Simulation summary

- Ba3In2O6 (space group I4/mmm, #139): r2SCAN density 6.41 g/cm³, energy above competing phases -16 meV/atom, cohesive energy 4.95 eV/atom
- NaAgGa2O4 (space group P-3m1, #164): r2SCAN density 6.26 g/cm³, energy above competing phases 7 meV/atom, cohesive energy 4.36 eV/atom